Calculated properties

PET-MAD, by classical dynamics gives LaRuGe (space group P4/nmm) (temperature: 1200) an average linear CTE (300–1200 K, MD with a universal MLIP) of 10.0 ppm/°C.
PET-OMat, by classical dynamics predicts that Sr2PtN2 (space group I4/mmm) (temperature: 1200) has an average linear CTE (300–1200 K, MD with a universal MLIP) of 18.8 ppm/°C.
PET-MAD, by classical dynamics gives La6FeSn2 (space group Fm-3m) (temperature: 1200) an average linear CTE (300–1200 K, MD with a universal MLIP) of 15.0 ppm/°C.
PET-MAD, by classical dynamics predicts that strontium thioaluminate (space group Fddd) (temperature: 1200) has an average linear CTE (300–1200 K, MD with a universal MLIP) of 15.3 ppm/°C.
PET-MAD, by classical dynamics gives Ca3Ga2P4 (space group C2/c) (temperature: 1200) an average linear CTE (300–1200 K, MD with a universal MLIP) of 15.0 ppm/°C.